Simulation summary

MgO (Fm-3m), Os on Mg's site, charge -1, spin 1/2, about D4h symmetry, nucleus: Mg with 6 O at 2.08 to 2.13 Å, 2.94 Å from the atom with the most spin, mean of 4 alike by PBEsol on HSE06 geometries => e²qQ/h for ²⁵Mg -0.89 MHz, net unpaired spin inside the atomic Voronoi polyhedron 0.002 electrons
surface obtained by adding 13.5 F atoms per nm² to pristine Si(100) with tilted dimers in p(2×2) order, one impact of a neutral 25 eV Ne atom, normal impact, aimed 0.1 Å from the top Si atom, perpendicular distances of the path 1.30 Å to F 0.8 Å above the top and 1.50 Å to F 0.6 Å above the top, slab temperature 0 K, depth zero at the host's highest atom, positive into the slab, negative above by r2SCAN molecular dynamics (remark: one trajectory, not a mean) => projectile's kinetic energy 34.4 fs into the simulation 5.32 eV, projectile's kinetic energy 43.4 fs into the simulation 5.54 eV, projectile's kinetic energy 52.3 fs into the simulation 5.59 eV, projectile's kinetic energy 61.2 fs into the simulation 5.60 eV, projectile's kinetic energy 70.1 fs into the simulation 5.59 eV
amorphous InGaZnO_x (In/Ga/Zn molar ratio 2/3/1), O atom (bonded to 2 In and 2 Zn; 3.72 Å from the defect) at an O vacancy (charge 0; the missing O was bonded to 1 In and 2 Ga; nearest metals In at 1.6 Å, Ga at 1.8 Å, Ga at 2.1 Å, In at 2.9 Å and In at 3.6 Å) by DFT (r2SCAN) (remark: such values missed their lab check; a learned potential made the glass) => ¹⁷O NMR quadrupolar coupling parameter C_Q -1.88 MHz, η_Q 0.68
AlN (aluminum nitride), Na dopant on an Al site (Na_Al), charge +2, spin 1, about C3v symmetry, nucleus: Al with 4 N at 1.89 Å, 6.08 Å from the atom with the most spin by PBEsol on HSE06 geometries (remark: the ground state is unsure; may be spin-contaminated; the isotropic part lacks core polarization) => isotropic component of the aluminum-27 hyperfine interaction -4.21 MHz, ²⁷Al anisotropic hyperfine constant b (A∥ = a + 2b) -0.12 MHz
diffusion of S along the (10-12)[1-210] symmetric tilt GB in hcp Ru by RPBE (remark: the same calculation in r2SCAN missed its lab check) => activation energy for diffusion along [1-210] (including any defect formation energy) 1.48 eV, activation energy for diffusion along [10-1-1] (including any defect formation energy) 3.07 eV, activation energy in the easiest direction minus the bulk value -1.29 eV, activation enthalpy of s·δ·D_gb relative to volume diffusion, lowest-energy direction -2.60 eV
substitutional Si replacing a single Ti atom 0.4 Å below the TiSi(210) surface with mixed Si/Ti termination, b < c < a setting by r2SCAN+rVV10 on rescaled rev-vdW-DF2 geometries (remark: the same calculation in rev-vdW-DF2 missed its lab check on pure metals) => energy to replace one titanium atom with silicon using the elemental solids as reservoirs 2.30 eV, solute segregation energy (zero at the corresponding site 5.1 Å deep, negative where this site is more stable) -2.01 eV
the aqueous cleavage of the B-O bond of B(OH)F-OSi(OH)3 (a cluster model of borosilicate glass) by two HF, 3 further explicit waters, etchant at 1 mol/L, its parts already together, associative path by LC-ωPBE-D3(BJ)/SMD//B3LYP-D4 (remark: this method missed its lab check; no saddle was found, so a constrained structure stands in for it) => Gibbs free energy ΔG at 25 °C of the second transition state, involving cleavage of the B–O bond and 3 hydrogen transfers, referenced to infinitely separated reactants 37.5 kJ mol⁻¹
baddeleyite-type HfO2, Sr dopant on a Hf site complexed with a W dopant on a Hf site (Sr_Hf–W_Hf), charge -2, spin 1, about C1 symmetry, nucleus: W with 7 O at 1.95 to 2.24 Å, part of the defect and with the most spin by PBEsol on HSE06 geometries => net unpaired spin inside the atomic Voronoi polyhedron 1.333 electrons
hexagonal GeO2, Y dopant on a Ge site complexed with the O vacancy (Y_Ge–V_O), charge +1, atom: O with 3 Ge at 1.89 to 1.93 Å, 1.9 Å from the defect by PBEsol ΔSCF on r2SCAN geometries (remark: such values missed their lab check) => O 1s core-level shift relative to the perfect crystal 2.21 eV
single Ir-for-Ta substitution 3.3 Å under the terminating Si plane of TaSi2(10-12) by rev-vdW-DF2 => Ir height above the topmost atoms of the clean surface -3.49 Å, Ir off-centering distance 0.21 Å, r(Ir–nearest Si) 2.49 Å, r(Ir–nearest Ta) 3.10 Å, partial charge on Ir from Bader analysis -1.23 e, greatest distance moved by a host atom 0.30 Å
InP (indium phosphide), Cd dopant on an In site complexed with a Cd dopant on an In site (Cd_In–Cd_In), charge -1, spin 1/2, about C2v symmetry, nucleus: P with 4 In at 2.56 to 2.57 Å, 8.34 Å from the atom with the most spin, mean of 2 alike by hybrid DFT (HSE06) (remark: probably depends on the cell's size; the isotropic part lacks core polarization) => isotropic component of the phosphorus-31 hyperfine tensor 7.61 MHz, dipolar ³¹P hyperfine coupling T (A∥ = A_iso + 2T) 10.4 MHz
amorphous SiO2 bearing 4.1 OH groups per square nanometer, Ge atom (in Cl2Ge; bonded to 2 Cl, and to 2 O of the surface) of the adsorbed product of the step O-H* + O-GeCl3* → (O)2GeCl2* + HCl (earlier: GeCl4 binds at O-H and loses Cl as HCl), coverage 0.69 × 10¹⁴ cm⁻² by r2SCAN ΔSCF on r2SCAN+rVV10 geometries (remark: not checked against measurements; one small patch, and a learned potential made the glass; the surface is metastable, as it has a lower form; a 3p hole stands in for the 3d one; the product may have lower forms) => Ge 3d5/2 binding energy shift relative to Ge bonded to 4 Cl in gas-phase GeCl4 -0.85 eV, ΔBE_initial(Ge 3d5/2) vs. Ge bonded to 4 Cl in GeCl4(g) -0.37 eV, screening contribution to the Ge 3d5/2 binding energy shift with respect to Ge bound to 4 Cl atoms in gaseous GeCl4 -0.48 eV